DFT results

RbTiSnCl6 (C2) by r2SCAN+U+rVV10 -> m_h* (∥ b) 3.6 m_0, m_h* normal to the bc plane 9.4 m_0
CsIF8 (P4/nmm) by DFT-r2SCAN -> E_hull 0.0 meV/atom, crystal binding energy relative to isolated atoms 2.71 eV per atom, crystallographic density D_x 4.29 g/cm3, ΔE_f with SOC -1.799 eV per atom
Tl2PbRh2O6 (C2/m) by DFT-r2SCAN -> cell volume per atom 15.5 Å^3/atom
Ti6Ru7Al16 (Fm-3m) by DFT-r2SCAN -> cell volume per atom 15.2 Å^3/atom
CuMgGeO4 (Imma) by DFT-r2SCAN -> Cu atomic magnetic moment μ(Cu) 0.68 Bohr magnetons
MnPdIrO6 (P-31c) by r2SCAN+U -> formation enthalpy -1.04 eV per atom
C11H20Cl2GeN2 (Cc) by r2SCAN+rVV10 -> E_hull 133 meV/atom, crystal binding energy relative to isolated atoms 4.31 eV per atom, crystallographic density D_x 1.54 g/cm3
KCuTeSe3 (P21/m) by r2SCAN+rVV10 -> formation enthalpy -0.45 eV per atom
Sc2NiPdGa4 (Amm2) by DFT-r2SCAN -> ε_2 at 3 eV excluding the intraband (Drude) term 13, ε_2 at 5 eV excluding the intraband (Drude) term 9.2
LaSi5 (C2/m) by DFT-r2SCAN -> average Bader charge of La 1.48 e, average Bader charge of Si -0.30 e
C9H17NO6 (P21) by DFT-HSE06 -> computed band gap E_g 6.50 eV
CrAsSe (P213) by DFT-r2SCAN -> depth of the other spin channel's band edge below the valence band maximum 0.07 eV, opposite-spin CBM relative to the overall CBM 0.39 eV
Na2MoF6 (P42/mnm) by r2SCAN+U -> N_v at 300 K 1.4e+21 cm^-3, splitting between the top valence band and the next same-spin band 0.00 eV, absolute energy difference between the majority- and minority-spin VBMs 2.89 eV
Cs3NaMn2Cl9 (P-3m1) by r2SCAN+U+rVV10 -> N(E_F) 0.15 per eV per atom
LiTlHg2S4 (I-42m) by DFT-r2SCAN -> E_g (r2SCAN, no SOC) 0.77 eV
Co2Ni2Ir (C2/m) by DFT-r2SCAN -> stiffness matrix element C46 -8.6 GPa
Hf3Se2 (I4/mmm) by r2SCAN+rVV10 -> 5d-projected electron count per Hf site in the occupied bands 3.1, Hf 5d-band center vs. E_F (occupied states) -2.29 eV, 4p-projected electron count per Se site in the occupied bands 4.5, Se 4p-band center vs. E_F (occupied states) -4.63 eV
Tl2BeSnS4 (I-4) by r2SCAN+rVV10 -> formation enthalpy -0.62 eV per atom
EuPd (Cmcm) by DFT-r2SCAN -> formation enthalpy -0.71 eV per atom
Hf4Nb2C3P3 (C2/c) by DFT-r2SCAN -> cell volume per atom 14.6 Å^3/atom
SrCoRhP2 (I-4m2) by DFT-r2SCAN -> maximum ρλ over the transport axes 31.2 ×10⁻¹⁶ Ω m²
LaAgZnGa2 (I-4m2) by DFT-r2SCAN (remark: metallic, and in good metals electrons carry most of the heat) -> κ_e (Wiedemann–Franz, 300 K) 49 W/m·K, bulk-to-shear modulus ratio 1.83, longitudinal wave speed c_L 4.38 km/s, shear sound velocity 2.46 km/s, average elastic wave velocity v_m 2.74 km/s, θ_Debye 298 K, κ_L,min 0.69 W/m·K
La2Pt8Si (Amm2) by DFT-r2SCAN -> Bader volume averaged over La sites 19.8 Å³, Bader volume averaged over Pt sites 19.8 Å³, Bader volume averaged over Si sites 8.3 Å³
CsRb2PbBr5 (Immm) by r2SCAN+rVV10 -> magnitude of the Rb quadrupole coupling constant 8.90 MHz, frequency of the uppermost Rb NQR line 4.47 MHz, lead electric field gradient (V_zz) 4.56 ×10²¹ V/m², asymmetry parameter η of the Pb EFG tensor 0.43